## monoclinic HfO2, In substituting for Hf, total magnetic moment 2 μB for q = +1 and 1 μB for q = 0
HSE06 results
remark: the same atoms are lower as another defect; from an extrapolated curve; such values missed their lab check
relaxation energy (charge +1, from the geometry of charge 0): 1.02 eV
Huang Rhys factor (charge +1, from the geometry of charge 0): 33

## decomposition of surface-bound CH3CH2CH3 to surface-bound CH3CH2CH2 and hydrogen adatom on Ru(10-11)
harmonic transition-state theory on RPBE//rev-vdW-DF2 results
log10 of the backward rate constant in s⁻¹ (300 °C, per site at unit coverages): 5.6
log10 of the reaction probability per collision from the gas (300 °C): -11.4